{"formula": "the aqueous reaction SiF(NH2)2(NHSiH3) + H2O2 → SiH3(NH2) + SiF(NH2)2(OOH)", "case": "undissociated molecules at 1 mol/L in pure water, no explicit solvent", "xc": "r²SCAN-D4/SMD//B3LYP-D4", "remark": "checked against only a few measurements", "ΔG of reaction (25 °C) [kJ/mol]": -22.1}
{"formula": "the aqueous reaction H2O2 + Ge(GeH3)4 → H2O + Ge(GeH3)3(OGeH3)", "case": "undissociated molecules at 1 mol/L in pure water, no explicit solvent", "xc": "LC-ωPBE-D3(BJ)/SMD//B3LYP-D4", "remark": "checked against only a few measurements", "ΔG of reaction (25 °C) [kJ/mol]": -325.6}
{"formula": "transformation of HF plus SiF(OH)₂(OSiH₃) into SiH₃(OH) plus SiF₂(OH)₂ under aqueous conditions", "case": "1 M undissociated species in pure water, implicit solvent only", "xc": "PBE0-D3(BJ)/SMD//B3LYP-D4", "remark": "checked against only a few measurements; the continuum hydrates HF too weakly", "ΔG of reaction (25 °C) [kJ/mol]": -23.9}
{"formula": "aqueous-phase reaction of Y(OH)₂(OHf(OH)₃)(H₂O) with HCl to give HfCl(OH)₃ and Y(OH)₃(H₂O)", "case": "1 M undissociated species in pure water, implicit solvent only", "xc": "ωB97M-V/C-PCM//B3LYP-D4", "remark": "checked against only a few measurements", "ΔG of reaction (25 °C) [kJ/mol]": -24.8}
{"formula": "transformation of CH₃C(O)OOH plus SiH(OH)₃ into CH₃COOH plus Si(OH)₄ under aqueous conditions", "case": "1 M undissociated species in pure water, implicit solvent only", "xc": "ωB97M-V/C-PCM//B3LYP-D4", "remark": "checked against only a few measurements", "ΔG of reaction (25 °C) [kJ/mol]": -444.7}
{"formula": "transformation of NH₃ plus Si(OH)₃(NHSiH₃) into SiH₃(NH₂) plus Si(OH)₃(NH₂) under aqueous conditions", "case": "1 M undissociated species in pure water, implicit solvent only", "xc": "r²SCAN-D4/SMD//B3LYP-D4", "remark": "checked against only a few measurements", "ΔG of reaction (25 °C) [kJ/mol]": 6.8}
{"formula": "transformation of CH₃C(O)OOH plus Si(OH)₂(GeH₃)₂ into CH₃COOH plus Si(OH)₂(GeH₃)(OGeH₃) under aqueous conditions", "case": "1 M undissociated species in pure water, implicit solvent only", "xc": "DLPNO-CCSD(T)/CBS//B3LYP-D4 plus ωB97M-V/SMD solvation", "remark": "checked against only a few measurements", "ΔG of reaction (25 °C) [kJ/mol]": -477.5}
{"formula": "transformation of H₃PO₄ plus GeH₂(SiH₃)₂ into P(O)(OH)₂(OGeH₂SiH₃) plus SiH₄ under aqueous conditions", "case": "1 M undissociated species in pure water, implicit solvent only", "xc": "r²SCAN-D4/SMD//B3LYP-D4", "remark": "checked against only a few measurements", "ΔG of reaction (25 °C) [kJ/mol]": -8.5}